DFT results

## α-quartz SiO2, C_Si–Ge_Si complex, charge 0, atom: O with 1 C at 1.41 Å and 1 Ge at 1.77 Å, 1.4 Å from the defect
r2SCAN results
ground-state Bader charge of O: -1.20 e
O Bader charge variation ΔQ with respect to the perfect lattice: 0.43 e